Simulation summary

r2SCAN meta-GGA gives a (110) slab of HfPdCu (P4/mmm, no. 123) (9.5 Å thick film) a mean distance to the nearest neighbour of 2.667 Å, a distance between the film's outermost nuclei of 7.194 Å and a shortest distance between two atoms of 2.632 Å.
r2SCAN meta-GGA predicts that a (010) slab of Hf₂NiGe₂ (C2/m, no. 12) (5.9 Å thick film) has a mean distance to the nearest neighbour of 2.510 Å, a distance between the film's outermost nuclei of 4.494 Å and a shortest distance between two atoms of 2.229 Å.
r2SCAN meta-GGA predicts that a (010) slab of Y₃Ag₂Si₄ (C2/m, no. 12) (6.3 Å thick film) has a mean distance to the nearest neighbour of 2.578 Å, a distance between the film's outermost nuclei of 4.318 Å and a shortest distance between two atoms of 2.296 Å.
r2SCAN meta-GGA gives a (010) slab of Ba₂SrAg (Pnma, no. 62) (11.1 Å thick film) a mean distance to the nearest neighbour of 3.350 Å, a distance between the film's outermost nuclei of 9.493 Å and a shortest distance between two atoms of 3.332 Å.
r2SCAN meta-GGA gives a (001) slab of Ti₂Sn (I4/mmm, no. 139) (13.5 Å thick film) a mean distance to the nearest neighbour of 2.855 Å, a distance between the film's outermost nuclei of 11.83 Å and a shortest distance between two atoms of 2.835 Å.
r2SCAN meta-GGA predicts that a (010) slab of FePt₃Ni₄ (Immm, no. 71) (7.5 Å thick film) has a mean distance to the nearest neighbour of 2.526 Å, a distance between the film's outermost nuclei of 5.743 Å and a shortest distance between two atoms of 2.472 Å.
HSE06 hybrid DFT predicts that a (100) slab of o-LuFeO₃ (8.3 Å thick film) has a mean distance to the nearest neighbour of 1.992 Å, a distance between the film's outermost nuclei of 7.221 Å and a shortest distance between two atoms of 1.872 Å.
GGA-PBEsol gives a (001) film of ZrIn2 (about 14 Å thick, with Zn for the outermost In) a mean distance to the nearest neighbour of 2.978 Å, a height between the outermost atoms of 11.08 Å and a distance from a replaced site to the nearest atom of the rest of the film of 3.032 Å.
GGA-PBEsol gives a (001) slab of K₂SbBr₅ (C2, no. 5) (15.7 Å thick film) a mean distance to the nearest neighbour of 2.840 Å, a distance between the film's outermost nuclei of 13.04 Å and a shortest distance between two atoms of 2.639 Å.
GGA-PBEsol gives a (101̄1) slab of ZrMn₆Ge₆ (P6/mmm, no. 191) (11.5 Å thick film) a mean distance to the nearest neighbour of 2.486 Å, a distance between the film's outermost nuclei of 10.29 Å and a shortest distance between two atoms of 2.419 Å.
HSE06 hybrid DFT gives a (0001) slab of Bi₂Se₃ (bismuth selenide) (R3̄c, no. 167) (9.7 Å thick film) a mean distance to the nearest neighbour of 2.785 Å, a distance between the film's outermost nuclei of 8.129 Å and a shortest distance between two atoms of 2.687 Å.
GGA-PBEsol predicts that a (100) slab of CaRuSn (~9 Å thick, indexed on the ordered crystal's axes, outermost Ca replaced by Y) has a mean distance to the nearest neighbour of 2.691 Å, a height between the outermost atoms of 6.923 Å and a distance from a replaced site to the nearest atom of the rest of the film of 2.777 Å.
r2SCAN meta-GGA predicts that the (100) surface of V2In (I4/mmm) (6.3 Å film) has a mean distance to the nearest neighbour of 2.502 Å, a distance between the film's outermost nuclei of 4.874 Å and a shortest distance between two atoms of 2.354 Å.
r2SCAN meta-GGA gives a (110) slab of Ag₃Cu₇ (P4mm, no. 99) (5.8 Å thick film) a mean distance to the nearest neighbour of 2.516 Å, a distance between the film's outermost nuclei of 4.117 Å and a shortest distance between two atoms of 2.389 Å.
r2SCAN meta-GGA gives a (100) slab of LaBiO₃ (Pnma, no. 62) (6.5 Å thick film) a mean distance to the nearest neighbour of 2.141 Å, a distance between the film's outermost nuclei of 4.992 Å and a shortest distance between two atoms of 2.077 Å.
r2SCAN meta-GGA gives the (001) surface of CsI4 (P21/c) (15.3 Å film) a mean distance to the nearest neighbour of 3.091 Å, a distance between the film's outermost nuclei of 14.37 Å and a shortest distance between two atoms of 2.809 Å.